Relaxed structures from a DFT study of the aqueous cleavage of the Si-O bond of Si(OH)2-O in the ring Si(OH)2O(SiH2O)3 (a cluster model of SiO2) by HO2⁻ (keeping its O-O bond); 3 further explicit waters

They can include metastable forms and fragments. Learned potentials proposed many of the starting structures.

The reactants' complex (15 H, 11 O and 4 Si atoms, charge -1, singlet), relaxed in B3LYP-D4 in a continuum of water:
30
pbc="F F F"
O 1.606 0.742 0.108
Si 1.496 -0.816 -0.17
O 2.953 -1.593 -0.167
O 0.886 -1.176 -1.648
Si -0.361 -1.423 -2.663
O -1.756 -1.67 -1.836
Si -2.84 -1.252 -0.69
O -2.084 -1.026 0.756
Si -0.895 -1.686 1.692
O 0.542 -1.581 0.938
O 0.16 2.34 -1.335
O -1.111 1.652 -1.339
O 4.008 1.899 0.261
O 0.569 1.876 2.252
O -1.951 1.944 1.231
H 0.753 1.708 -0.805
H 3.598 -1.311 0.498
H -0.097 -2.656 -3.432
H -0.513 -0.263 -3.563
H -3.511 0.014 -1.036
H -3.8 -2.366 -0.563
H -0.875 -0.921 2.953
H -1.195 -3.114 1.922
H -1.461 1.834 -0.425
H 4.44 1.745 -0.591
H 3.116 1.46 0.176
H 0.652 1.269 3.002
H 0.997 1.402 1.477
H -2.263 1.027 1.32
H -1.063 1.941 1.676

The products' complex (15 H, 11 O and 4 Si atoms, charge -1, singlet), relaxed in B3LYP-D4 in a continuum of water:
30
pbc="F F F"
O 1.201 -0.44 0.623
Si 1.11 -0.606 -0.981
O 2.586 -0.712 -1.64
O 0.265 -1.909 -1.461
Si -1.179 -2.678 -1.549
O -2.403 -1.595 -1.516
Si -3.355 -0.577 -0.648
O -3.148 -0.817 0.95
Si -2.077 -0.68 2.22
O -0.821 0.247 1.869
O 0.198 0.637 -1.66
O 0.797 1.917 -1.307
O -0.857 2.557 0.646
O 3.135 1.191 1.661
O 4.498 0.902 -0.689
H 0.322 -0.176 1.168
H 2.731 2.066 1.767
H -1.296 -3.591 -0.392
H -1.235 -3.4 -2.833
H -4.762 -0.88 -0.981
H -3.001 0.809 -1.017
H -2.886 -0.139 3.344
H -1.668 -2.076 2.544
H 0.179 2.217 -0.568
H 3.312 -0.108 -1.317
H -1.74 2.687 0.268
H 2.401 0.611 1.338
H 4.087 1.118 0.187
H 4.518 1.741 -1.174
H -0.911 1.682 1.148

An intermediate (15 H, 11 O and 4 Si atoms, charge -1, singlet), relaxed in B3LYP-D4 in a continuum of water:
30
pbc="F F F"
O 1.145 -2.902 1.173
Si 0.626 -1.34 0.873
O 1.482 -0.001 1.437
O 1.445 -1.292 -0.639
Si 2.442 -0.489 -1.614
O 1.6 0.586 -2.546
Si 0.111 1.132 -2.931
O -1.019 0.486 -1.917
Si -1.487 -0.992 -1.336
O -0.902 -1.21 0.165
O -0.24 -1.242 2.51
O -1.331 -2.193 2.61
O -1.647 1.094 2.605
O -1.457 2.476 0.224
O 1.357 2.584 0.352
H 0.814 -3.262 2.008
H 1.29 0.254 2.352
H 3.089 -1.445 -2.541
H 3.467 0.285 -0.878
H 0.057 2.595 -2.769
H -0.199 0.725 -4.318
H -2.959 -0.971 -1.237
H -1.025 -2.035 -2.277
H -1.811 -2.023 1.773
H -2.553 0.831 2.822
H -1.131 0.246 2.592
H -1.563 1.937 1.045
H -1.462 1.835 -0.508
H 0.379 2.66 0.284
H 1.482 1.671 0.687

A reactant or product on its own (10 H, 8 O and 4 Si atoms, singlet), relaxed in B3LYP-D4 in a continuum of water:
22
pbc="F F F"
O 0.951 1.955 1.723
O 0.05 1.873 0.583
Si -1.375 1.114 1.051
O -2.296 1.169 -0.275
O -2.088 1.883 2.291
O -1.05 -0.383 1.558
Si -0.018 -1.61 1.897
O 1.233 -1.607 0.849
Si 2.161 -1.11 -0.397
O 1.256 -0.946 -1.748
Si 0.256 -0.167 -2.776
O -1.323 -0.323 -2.291
H 1.784 1.633 1.331
H -2.022 0.627 -1.058
H -2.378 2.802 2.179
H -0.765 -2.873 1.749
H 0.511 -1.432 3.263
H 2.759 0.201 -0.056
H 3.185 -2.139 -0.649
H 0.429 -0.768 -4.112
H 0.511 1.284 -2.742
H -1.769 -1.182 -2.369
